DFT results

| crystal | space group | case | method | remark | atomic p spin population ρp (PAW sphere) [electrons] |
|---|---|---|---|---|---|
| polar orthorhombic hafnia | Pca21 | Al–Ti defect pair (Al_Hf–Ti_Hf), charge 0, spin 1/2, about C1 symmetry, nucleus: O with 1 Ti at 1.84 Å and 2 Hf at 2.23 to 2.37 Å, 2.76 Å from the atom with the most spin | hybrid DFT (HSE06) | a lower, rearranged state exists; the electron may be partly the host's own | 0.029 |
| monoclinic zirconium dioxide | - | Ir substitutional on Zr, charge +1, spin 1, about C1 symmetry, nucleus: O with 1 Ir at 2.05 Å and 3 Zr at 2.22 to 2.52 Å, 2.05 Å from the atom with the most spin | hybrid DFT (HSE06) | the ground state is unsure | 0.046 |
| ordered Hf0.5Zr0.5O2 | Pc | Al–Ti defect pair (Al_Zr–Ti_Hf), polar orthorhombic phase, Hf and Zr in alternate (001) planes, charge -2, spin 1/2, about C1 symmetry, nucleus: O with 1 Ti at 2.02 Å and 2 Zr at 2.03 to 2.15 Å, 2.02 Å from the atom with the most spin | hybrid DFT (HSE06) | - | -0.006 |
| beta-gallium(III) oxide | C2/m | Nb substitutional on Ga, charge +1, spin 1/2, on the Ga site with 6 O at a mean 2.00 Å, about Cs symmetry, nucleus: O with 2 Ga at 1.88 Å and 1 Nb at 1.97 Å, 1.97 Å from the atom with the most spin | hybrid DFT (HSE06) | - | -0.012 |
| aluminum nitride (AlN) | - | Be–Zr defect pair (Be_Al–Zr_Al), charge +1, spin 1/2, about C1 symmetry, nucleus: N with 4 Al at 1.89 to 1.90 Å, 2.87 Å from the atom with the most spin | hybrid DFT (HSE06) | - | 0.033 |
| alpha-Al2O3 | R-3c | Y on Al's site next to Zr on Al's site, charge -1, spin 1, about C1 symmetry, nucleus: O with 2 Al at 1.73 to 1.81 Å, 1 Y at 2.10 Å and 1 Zr at 2.14 Å, 2.14 Å from the atom with the most spin | hybrid DFT (HSE06) | - | 0.002 |
| cubic yttria | - | F–Zr defect pair (F_O–Zr_Y), charge +1, spin 1/2, on the Y site with 6 O at a mean 2.28 Å, about C1 symmetry, nucleus: O with 4 Y at 2.24 to 2.32 Å, 3.9 Å from the atom with the most spin | hybrid DFT (HSE06) | - | 0.008 |
| Si2N2O | Cmc21 | Al on Si's site next to O on N's site, charge -1, spin 1/2, about C1 symmetry, nucleus: O with 2 Si at 1.62 to 1.63 Å, 3.54 Å from the atom with the most spin | hybrid DFT (HSE06) | this charge is never the stable one | 0.005 |